Calculated properties

With HSE06+D3, we obtain for Ca2AsPS6 (R3) (-0.5% biaxial strain in the (0001) plane) a relative change in the (0001) interplanar spacing of 0.234 %. With AK13, we obtain for AlCsHSb (R3m) a m_e* of 0.20 m₀. Calculations on Y2IrNi3 (R-3m) with HISS+SOC (remark: without LO-TO splitting) yield a highest phonon wavenumber at q = 0 (without LO–TO splitting) of 267 cm-1. With DFT-PBEsol, we obtain for Al3BGaP5 (R3m) a m_e* of 0.24 m₀. Calculations on ordered Ca0.5Sr2.5As2 (P-3m1) with DFT-PBEsol yield a Debye temperature Θ_D from the average sound velocity of 211.2 K. With DFT (LDA), we obtain for PtSiS3 (C2/m) (remark: doubtful: it includes the strain energy of another functional's geometry) a ΔE_f of -0.64 eV/atom. Calculations on BIn3P4 (Pmm2) with HISS+SOC yield a theoretical E_g of 1.39 eV. With GAM, we obtain for LaOSn (P4/nmm) a ΔE_f of -1.91 eV/atom.